Calculated properties

## thermal ALD of Rh on Rh(111) from Rh(acac)(CO)2, then NH3, then H2, doses: 10 Pa for 2 s then 100 Pa for 10 s then 100 Pa for 10 s, with 5 s purges, acac: acetylacetonate
a mean-field microkinetic model on rev-vdW-DF2 (worse than guessing on published processes) results
remark: this model missed its lab check; the model has no sink for the precursor's carbon, so any that stays limits growth; saturation is unsure, as dense layers rebuild the surface; self-limited growth
net Rh growth per cycle (200 °C): 4.4 atoms/nm²